DFT results

Task: estimate the DFT-HSE06 result for Mg4In3 (0001) (P63/m) (7.9 Å thick film).
Answer: calculated band gap 0.00 eV

Q: What does TM give for substitutional ruthenium on the rhodium site (Ru(Rh)) (site 2 of 2) in HfNbRh6 (P-6m2) (1-in-18 replacement) (remark: doubtful: it includes the strain energy of another functional's geometry)?
A: The substitution energy is 0.65 eV.